First-principles data

rVV10 gives a neutral Hf interstitial (Hfᵢ) in Hf₂S₅Se₃Sn₂ (P3m1) (48-atom host supercell, chemical potentials taken from the elemental phases) (remark: doubtful) a formation energy of -0.98 eV.
r2SCAN+SOC predicts that a neutral Zn interstitial in Zn8SeTe7 (Cm) (32-atom cell, from the pure elements) (remark: doubtful: it includes the strain energy of another functional's geometry) has a formation energy of 2.15 eV.
PBEsol gives a neutral Pt-on-Si antisite defect (PtSi) (site 2 of 3) in lanthanum platinum indium silicide La₂Pt₃InSi₄ (P4̄m2) (30-atom host supercell, chemical potentials taken from the elemental phases) a formation energy of 1.35 eV.
SevenNet-l3i5 (machine-learned potential) predicts that a neutral Ge monovacancy (VGe) (site 2 of 2) in Ge₂O₈TaY (I4̄) (24-atom host supercell, chemical potentials taken from the elemental phases) has a formation energy of 10.22 eV.